crystal; symmetry; system; functional; remark; volume per atom [Å3/atom]
Co3CuAl2; P3m1; at 3 GPa; MACE-MPA-0 (machine-learned potential); -; 12
Sn4TeS7; P3m1; under biaxial strain of +1.5% in the (0001) plane; MACE-MPA-0+D3(BJ) (machine-learned potential); -; 24
CuTa2Sb3; P-4m2; -; PBEsol; -; 19
Au2InPd7Sn2; Cm; 5 GPa; PBEsol; -; 16
Ti3MnFe2; P4/mmm; -; PBEsol; -; 13
L12 titanium trialuminide; Pm-3m; -; PBEsol; -; 15
TiAl3Cu12; Fmm2; -1% [100] uniaxial strain; PET-OMAD-S (machine-learned potential); -; 12
Ba2TcSe4; I4/mmm; -; SevenNet-l3i5 (machine-learned potential); doubtful: it relaxed to a cell whose proportions differ from the given one's by over 8%; 29
Ta2Ru4NiPt; P4/mmm; -; PBEsol; -; 14
Nb3Co8Pt; P3m1; 3 GPa; PBEsol; -; 12
Cu2GaAlSe4; Aem2; -; SG4; -; 21
RuPd3Ge2Si2; P4mm; +1.5% biaxial strain in the (001) plane; PBEsol; -; 15